Calculated properties

Formula	Space group	Method	Number of electrons in occupied 2p states per C atom	Occupied C 2p band center relative to the valence band maximum [eV]	Number of electrons in occupied 2p states per N atom	Occupied N 2p band center relative to the valence band maximum [eV]
Ca₁₁C₂N₁₀	P4₂/mnm	r²SCAN	2.0	-7.19	4.6	-2.14